First-principles data

r2SCAN+U gives the (011̄) surface of steedeite (NaMn₂H₂Si₃BO₁₁) (terminated by O over H (out of HO), O, H, O (out of HO) and SiO) a surface energy of 0.82 J/m². DFT (r2SCAN) gives a neutral Al vacancy in Ti6PdAl3 (P21/m) (site 2e at 0.6 0.25 0.74, Al-rich) a unrelaxed formation energy of 2.89 eV and a change of net moment of 1.1 μB. r2SCAN+rVV10 predicts that the (001) surface of In3SbTe2 (Immm) (ending in half a plane of InSb over In) has a surface energy of 0.58 J/m². DFT (r2SCAN) gives Ta₃Mo₃N₄ (P4mm, no. 99) a states at Fermi level with spin-orbit coupling of 0.30 per eV per atom.